First-principles data

Task: estimate the HSE result for the fluorine-on-oxygen substitutional defect in amorphous indium-gallium-zinc oxide (In:Ga:Zn molar ratio of 1:4:1) (remark: a learned potential made the glass; not checked against measurements; some of the neutral vacancies are shallow in r2SCAN, and may ionise in a larger cell).
Answer: standard deviation over sites of the Fermi level, counted upwards from the conduction band minimum, at which the ion takes two electrons and parts into a neutral O vacancy and a distant ion (charge +1) 0.28 eV

Task: estimate the HISS result for the O-site Cl dopant in low-density a-InGaZnO$_{4}$ (5.24 g/cc) (remark: a learned potential made the glass; not checked against measurements).
Answer: standard deviation over sites of the Fermi level, counted upwards from the conduction band minimum, at which the ion takes two electrons and parts into a neutral O vacancy and a distant ion (charge +1) 0.26 eV